According to ωB97M-V/SMD//B3LYP-D4, the intermediate in the aqueous cleavage of the Ga-Sb bond of GaCl2(H2O)-SbH2 (a cluster model of GaSb) by water (3 further explicit waters, in pure water, hydrolysis; at this point: with the bond whole and no new group other than water on the metal) has a Ga-Sb Wiberg bond order (bond to the leaving group) of 0.79, an IAO partial charge of the central Ga of 0.79 e and a leaving Sb atom charge (IAO) of 0.73 e.

According to ωB97M-V/SMD//B3LYP-D4, the second transition state in the aqueous cleavage of the Ga-Sb bond of Ga(OH)2(H2O)-SbH2 (a cluster model of GaSb) by acid hydrolysis with H3O⁺ (3 further explicit waters, etchant at 1 mol/L, hydrolysis; at this point: Ga-O forms and Ga-Sb breaks) has a Ga-Sb Wiberg bond order (bond to the leaving group) of 0.75, an IAO partial charge of the central Ga of 1.12 e, a leaving Sb atom charge (IAO) of 0.71 e and a Wiberg bond order (WBO) of the forming gallium–oxygen bond of 0.11.

According to ωB97M-V/SMD//B3LYP-D4, the first intermediate in the aqueous cleavage of the Ga-Sb bond of Ga(OH)2(H2O)-SbH2 (a cluster model of GaSb) by HCl (3 further explicit waters, etchant at 1 mol/L, its parts already together, a path on which the metal first binds the new group; at this point: with the bond whole and a new group other than water on the metal) has a Ga-Sb Wiberg bond order (bond to the leaving group) of 0.99, an IAO partial charge of the central Ga of 0.82 e, a leaving Sb atom charge (IAO) of 0.16 e and a Wiberg bond index of the newly formed Ga–Cl bond of 0.79.